GGA-PBEsol predicts that the band of the scissor of BH2 bonded to Ge and Si (one mode per cell) at the reacting site after the step BH3(g) + H* → BH2* + H2(g) (at a surface Ge atom next to Si) on (2×1) phase of H-covered Si(001) (cell area 2.4 nm²) (remark: the product may have lower forms) has a harmonic frequency of 1022 cm-1. PBEsol at r²SCAN's lattice gives As on Si's site next to C on Si's site in α-quartz SiO2 (P3221) (charge +1, C1 symmetry, local vibrational mode: the highest of 2) (remark: its lab check passed, but had no case like this) a harmonic vibrational frequency of 1492 cm-1. RPBE at r²SCAN's lattice predicts that the C(O)-C(O) complex in monoclinic HfO2 (charge +2, at a 3-fold site of O, C1 symmetry, local vibrational mode: the only one, mainly a stretch of C-C) (remark: its lab check passed, but had no case like this) has a harmonic vibrational frequency of 1866 cm-1. r²SCAN+rVV10 gives a gain peak (mostly the N-H stretch of hydrogen-bonded NH bonded to two Si; the lower in wavenumber of 2 such) in the infrared difference spectrum (after less before, reacting groups only, field normal to the surface, 20 cm-1 line width) of the step N-H* + SiH2I2 → N-SiH2I* + HI on β-Si3N4(0001) with 6.0 NH2/nm² and 6.0 NH/nm² (cell area 1.5 nm²) (remark: such values missed their lab check in r2SCAN+rVV10; the product may have lower forms) a harmonic frequency of 3223 cm-1. rev-vdW-DF2 predicts that the band of the umbrella of CH3 bonded to N (3 modes per cell) at the reacting site after the step O-H* + Hf(NEtMe)4 → O-Hf(NEtMe)3* + HNEtMe on Ge(100)-(2×1), with one OH and one H on each dimer, and every OH on the same side of the row (1.3 nm² cell) (remark: the product may have lower forms) has a harmonic band position averaged over modes with intensities as weights of 1402 cm-1. PBEsol at r²SCAN's lattice gives a H(i) center in ZnGaInO4 (P2/m) (Ga and Zn ordered in rows, charge +1, C1 but nearly Cs symmetry, local vibrational mode: the 3rd highest of 3, a bend or wag of H across its bond to O) (remark: may lie within the host's longitudinal optical band) a harmonic vibrational frequency of 712 cm-1. rev-vdW-DF2 gives the band of the Hf-Cl stretch of Cl bonded to Hf and Ru (2 modes per cell) at the reacting site after the step HfCl4 → HfCl3* + Cl* on bare Ru(0001) (1.0 nm² cell) (remark: such values missed their lab check in r2SCAN+rVV10; the product may have lower forms) a harmonic band position averaged over modes with intensities as weights of 304 cm-1. r²SCAN+rVV10 predicts that the band of the O-H stretch of OH bonded to two Al (the 3rd highest in wavenumber of 3 such; one mode per cell) on amorphous Al2O3 slab bearing 7.2 OH per square nanometer of surface (cell area 1.1 nm²) (remark: such values missed their lab check in r2SCAN+rVV10; one small patch, and a learned potential made the glass) has a harmonic frequency of 3562 cm-1, a Morse estimate of the anharmonic vibrational wave number of 3360 cm-1 and a harmonic freq. (deuterated, H → D) of 2592 cm-1. PBEsol at r²SCAN's lattice predicts that the Mg(Si)-O(i) complex in 4H-SiC (P63mc) (4H polytype, charge 0, Cs symmetry, local vibrational mode: the only one, mainly a stretch of C-O) has a harmonic vibrational frequency of 1295 cm-1.